compound, space group, case, method, remark, result
hexagonal carborundum, P6₃mc, "single Shockley fault with Zhdanov notation (3,1) on (0001), 4H, Zhdanov sequence towards the Si face, periodic images of the fault 50 Å apart", TASK on r2SCAN geometries, not checked against measurements; a shift away from the gap comes only from the repetition, calculated decrease in band gap 0.225 eV; valence band maximum relative to that of the perfect crystal -0.004 eV; CBM shift relative to the perfect crystal -0.229 eV
"hydroxylated (101) surface of α-cristobalite SiO₂, 4.9 OH nm⁻², all single silanols", -, "reaction O-Mg(C5H5)* + H2O + H2O → O-Mg(OH)* + CpH + H2O (co-reactant's ligand exchange; following O-H* + MgCp2 → O-Mg(C5H5)* + CpH; the grafted Mg is bonded to one O and one OH of the surface), 1.63 nm² surface cell", transition-state theory on HSE06-D3(BJ)//r2SCAN+rVV10, r2SCAN+rVV10 missed its lab check on barriers; the products lie above the transition state, log10 of the rate constant in s⁻¹ from the adsorbed state at 100 °C -2.8; log10 of the rate constant in s⁻¹ from the adsorbed state at 200 °C 0.4; log10 of the rate constant in s⁻¹ from the adsorbed state at 300 °C 2.5; log10 of the rate constant in s⁻¹ from the adsorbed state at 400 °C 3.9
amorphous oxide with a metal composition of In:Ga:Zn = 2:1:1, -, "In atom (bonded to 5 O and 1 H; to 6 O without the defect; 2.36 Å from the defect) at an O vacancy holding two H (charge +2; as one H on metal and a hydroxyl; the missing O was bonded to 3 In and 1 Zn; nearest metals Zn at 1.8 Å, In at 2.1 Å, In at 2.4 Å, In at 2.4 Å and Ga at 3.8 Å)", r²SCAN, "not checked against measurements; a learned potential made the glass; without the cell's charged background, about 0.2 eV higher per unit of positive charge; with the core hole its sign may differ", "initial-state In 1s core-level shift (CLS) from the mean In binding energy in the defect-free film 0.60 eV; In 1s BE shift (initial state only, same atom, defective minus pristine) 0.46 eV"
"F-doped amorphous Ga-Zn-O (one F_O, Ga:Zn = 2:1)", -, "relative to half a molecule each of F₂ and O₂, electron chemical potential at the CBM, O site originally bonded to Ga at 1.84, 1.86 and 1.87 Å", HSE06 (relaxed in HSE06), "a learned potential made the glass; not checked against measurements; one site in one model; the ion has left its site, so it's more like an interstitial near a neutral vacancy", "defect formation energy, q = -1 0.71 eV"
aqueous cleavage of the Si-Si bond of SiH(OSiH3)(SiH3)-SiH3 (a cluster model of silicon's native oxide) by water, -, "3 additional explicit water molecules, pure water, associative mechanism", LC-ωPBE-D3(BJ)/SMD//B3LYP-D4, "this method missed its lab check; in ωB97M-V/SMD it lies below a neighboring minimum, so is no barrier from that side", "relative free energy of the second transition structure (H transfer) at 25 °C, with the sum of the isolated reactants set to zero 85.5 kJ/mol"
a free-standing (100) film of 8 cation layers cut from body-centred tetragonal (P42/mnm) AlN, -, "indexed on a 5.3 × 5.3 × 3.1 Å cell, bare", r2SCAN+rVV10, not checked against measurements; the k-mesh can miss a band edge, mean IE of the two faces 5.86 eV; Eea averaged over the two sides 2.09 eV; calculated energy gap (counting any surface states) 3.78 eV
monoclinic zirconium oxide, P2₁/c, "Te substituting for O, oxygen site having 3 zirconium neighbours, mean distance 2.09 Å, excess of spin-up over spin-down worth 0 μB at charge +2 and 1 μB at charge +1, charge +1 relaxed to a metastable form", DD-r2SCAN, it has rearranged away from the named sites; one charge is never the lowest (negative U), E(2+/+) - E_VBM 3.66 eV; E_CBM - E(2+/+) 2.35 eV
tetragonal rutile tin(IV) oxide, -, "Mn substituting for Sn, lowest formation energy configuration for each q", r²SCAN, not checked against measurements, "relaxation volume in charge state +1 with the Fermi level at the valence band maximum -8.4 Å³; ΔV_rel (q = +1, EF = EC) 0.1 Å³"
β-Mo₂N(001) surface reaction MoO(NH)(OH)(ad) + H(ad) → MoO(NH)(ad) + H₂O(ad) (Mo/N termination), -, -, harmonic transition-state theory on optB88-vdW//rev-vdW-DF2, the same calculation in rev-vdW-DF2 missed its lab check on barriers, "200 °C forward rate constant per site at unit coverages, log10(k/s⁻¹) -0.5; 300 °C forward rate constant per site at unit coverages, log10(k/s⁻¹) 2.0; 400 °C forward rate constant per site at unit coverages, log10(k/s⁻¹) 3.7; log10 of the site-normalized backward rate constant in s⁻¹ at unit coverages, 300 °C 7.8"
amorphous InGaZnO₄ quenched at 3 K/ps, -, "O atom (bonded to 1 In and 3 Zn; 2.88 Å from the defect) at an O vacancy holding one H (charge +1; as H on metal; the missing O was bonded to 3 Ga; nearest metals Ga at 1.6 Å, Ga at 2.1 Å, Ga at 2.7 Å, Ga at 2.8 Å and In at 3.3 Å)", LAK on r2SCAN geometries, such values missed their lab check; a learned potential made the glass; includes a lasting rearrangement of the glass, ¹⁷O quadrupole coupling C_Q (eQV_zz/h) 1.51 MHz
polar orthorhombic ZrO₂ (space group 29) with cation-site Y at 6.25% and compensating O vacancies on 1.56% of the O sublattice, -, "biaxially strained (+3%) (001) film, single Zr₃₀Y₂O₆₃ SQS, coherent polarization reversal, O-crossing path through Pbcm (cation planes traversed)", r2SCAN+rVV10, -, transition-state volume per cation 34.43 Å³; calculated energy gap (at the transition state) 3.20 eV
"Ru(0001), with a quarter layer of O in hcp hollows (2×2)", -, "surface Ru atom (bonded to H and 9 Ru; 1.3 Å below the adsorbate-free surface's top heavy atom) beside the adsorbed product of the step Ti(NMe2)4 → Ti(NMe2)3* + NMe2*, coverage 0.99 per nm²", PBEsol ΔSCF on r2SCAN+rVV10 geometries, "its lab check passed, but had no case like this; the product may have lower forms", Ru 3d5/2 core-level binding energy relative to EF (calibrated against one experimental peak) 279.67 eV; binding energy offset of the ruthenium 3d5/2 photoemission peak from the substrate's own peak -0.32 eV